Computed values

crystal	space group	theory	result
InGa<sub>2</sub>Ge<sub>2</sub>	I4/mmm	r²SCAN	Ga NQCC (absolute value) 4.44 MHz; Ga NQR frequency ν<sub>NQR</sub> (highest line) 2.22 MHz; V<sub>zz</sub>(Ge) -1.22 ×10²¹ V/m²; η of the EFG at Ge 0.00; Ge NQCC (absolute value) 5.79 MHz; Ge NQR frequency ν<sub>NQR</sub> (highest line) 0.964 MHz
Pd<sub>7</sub>GaAs<sub>2</sub>Te<sub>2</sub>	I4/mmm	r²SCAN	As NQCC (absolute value) 71.5 MHz; As NQR frequency ν<sub>NQR</sub> (highest line) 35.8 MHz; V<sub>zz</sub>(Te) -15.3 ×10²¹ V/m²; η of the EFG at Te 0.00
Hf<sub>6</sub>BAs<sub>2</sub>	P-62m	r²SCAN	As NQCC (absolute value) 13.2 MHz; As NQR frequency ν<sub>NQR</sub> (highest line) 6.59 MHz
BiOAt	P4/nmm	r2SCAN+rVV10	O NQCC (absolute value) 0.920 MHz; O NQR frequency ν<sub>NQR</sub> (highest line) 0.276 MHz; V<sub>zz</sub>(At) 3.38 ×10²¹ V/m²; η of the EFG at At 0.00